Computed values

Within r2SCAN meta-GGA, tetragonal PtHg2 [P4/mmm, No. 123] is found to have a L* value of 76, a CIELAB a* (+ red, − green) of 0.00, a CIE 1976 b* coordinate of 8 and a chroma C* of 8. trigonal Cs3Sr2SnBr9 [P-3m1, No. 164] was studied in r2SCAN+rVV10, where its EFG tensor eigenvalue Vzz for Sr equals -0.08 ×10²¹ V/m², its η of the EFG at Sr equals 0.00, its size of the Sr NMR quadrupolar coupling CQ equals 0.592 MHz, its highest nuclear quadrupole resonance frequency of strontium equals 0.099 MHz, its EFG tensor eigenvalue Vzz for Sn equals 0.125 ×10²¹ V/m² and its η of the EFG at Sn equals 0.00. Within r2SCAN+rVV10, C30H34 [P-1] is found to have a rigidity modulus of 4.2 GPa, a Young's modulus of 11.0 GPa, a transverse contraction ratio of 0.31, a ρ_calc of 1.21 g cm⁻³, a bulk modulus B of 9.2 GPa and a universal anisotropy of 4.1. rhombohedral Li2PaIrO6 [R-3, No. 148] was studied in r2SCAN meta-GGA, where its conduction-band density-of-states effective mass equals 9.4 m₀, its NC (300 K) equals 7.3e+20 per cm³, its CB1–CB2 separation within the CBM spin channel equals 0.01 eV, its effective mass of a hole (m*h) equals 3.3 m₀, its hole density-of-states effective mass equals 4.9 m₀ and its hole effective density of states (Nv) at room temperature equals 2.7e+20 per cm³.